Computed values

According to AM05, Ag6 Cu1 Sb2 in P-62m has a calculated band gap of 0.0 eV.
At the PBEsol level, AlB2N2P in P3m1 (remark: doubtful: the gap is so narrow that the bands may be crossed or inverted) shows a calculated band gap of 0.1 eV.
At the r2SCAN level, Co4 Cu1 Nb2 W1 in Pmmm shows a calculated band gap of 0.0 eV.
According to HSE12s, O4 Si1 Sn1 in R3m (remark: doubtful: the cells may differ in a second way, such as a distortion that only some of them made, so their differences needn't come from the stated change) has a calculated band gap of 5.0 eV.